[DFT-PBEsol] CsO2Cl (C2/c, #15): static dielectric constant = 5.1
[r2SCAN+D3(BJ)-ATM] MoZnCdMgO6 (R3, #146): static dielectric constant = 24.3
[DFT (r2SCAN)] AuLaO2 (R-3m, #166), at 12 gigapascals: static dielectric constant = 11.1
[DFT-PBEsol] InYN2 (P3m1, #156) (remark: doubtful): static dielectric constant = 14.0
[DFT (r2SCAN)] SnGaAgSe4 (I-4, #82): static dielectric constant = 10.4
[DFT (r2SCAN)] GaBiO3 (Cm, #8), at 6 gigapascals (remark: doubtful: two programs disagree under PBEsol): static dielectric constant = 67.2
[DFT-PBEsol] MgS (magnesium sulfide) (P3m1, #156): static dielectric constant = 6.7; vs expt.: MgS (rock salt, Fm-3m): static permittivity = 11
[DFT-PBEsol] NaScTe2 (R3m, #160) (remark: doubtful): static dielectric constant = 16.6
[DFT-PBEsol] Ti2Na2RbCsO6 (Amm2, #38), +3.6% strain along the [100] axis, no transverse cell relaxation: static dielectric constant = 13.3
[DFT-PBEsol] AuIn3O6 (P-1, #2): static dielectric constant = 14.2
[DFT (r2SCAN)] IrNaCs2Cl6 (Fm-3m, #225), +1.6% [110] uniaxial strain: static dielectric constant = 6.4
[DFT-PBEsol] 15R-zinc sulfide (R3m, #160), -1.5% [1-100] uniaxial strain: static dielectric constant = 8.8; vs expt.: unstrained ZnS (phase not stated): static permittivity = 8.7 (polycrystal, static (0 Hz))
[DFT (r2SCAN)] CaNaP (F-43m, #216): static dielectric constant = 9.3
[r2SCAN+D3(BJ)] LuBrI2 (P21/m, #11), at the lattice parameters of LaBrI2: static dielectric constant = 18.3
[DFT-PBEsol] ScInGe2O7 (C2, #5), at the lattice parameters of YScGe2O7: static dielectric constant = 14.2
[DFT-PBEsol] VTl3Se4 (I-43m, #217): static dielectric constant = 23.7
[DFT-PBEsol] Al2InP2Sb (Cm, #8) (remark: doubtful): static dielectric constant = 13.1
[r2SCAN+D3(BJ)] LiInSSe (I212121): static dielectric constant = 7.9
[DFT-PBEsol] LiNaTeO4 (I-4, #82): static dielectric constant = 5.0
[DFT-PBEsol] AgF2H (P63/mmc, #194): static dielectric constant = 8.2
[DFT (r2SCAN)] BeMg3Te4 (Cm), -1% uniaxial strain along [010]: static dielectric constant = 7.9
[DFT-PBEsol] BaZrN2 (I-42d): static dielectric constant = 17.3
[DFT (r2SCAN)] ZnSiGeO5 (C2/c, #15): static dielectric constant = 9.7
[DFT-PBEsol] HfO2 (hafnium oxide) (C2/m, #12): static dielectric constant = 14.2; vs expt.: HfO2 (phase not stated): static permittivity = 24